formula, symmetry, theory, volume [A^3/atom]
tetragonal RbAgBr2, No. 129, PBEsol, 33